Simulation summary

* free-standing wz-GaN(11-20) (bulk space group P6_3mc, thickness of 10 cation layers), 29 Å² surface cell, 3 H₂O added to each of the top and bottom faces: r2SCAN+rVV10 (remark: not checked against measurements) ⟨M–NH₂⟩ bond length for surface NH₂ on 1 metal center 1.87 Å, average q_Bader of surface NH₂ bound to 1 cation -0.53 e, ⟨M–NH₃⟩ bond length for surface NH₃ on 1 metal center 2.01 Å, average q_Bader of surface NH₃ bound to 1 cation 0.12 e, mean bond length of surface oxygen with 2 cation neighbours 1.82 Å, average Bader charge on surface O atoms bonded to 2 cations -1.29 e